DFT results

Calculations on Al substituting for Mg in orthorhombic MgO5Sn2 (space group Cmcm, orthorhombic) (at the chemical potential limit most favorable to the defect) with r2SCAN with HSE06 band edges yield a formation energy with the Fermi level at midgap of -0.56 eV.
Calculations on B on Si's site in 21R-SiC (space group R3m) (site 3a at 0 0 0.24, in the growth that favours it most) with r2SCAN with HSE06 band edges (remark: further charges may be stable) yield a formation energy with the Fermi level at midgap of 1.62 eV.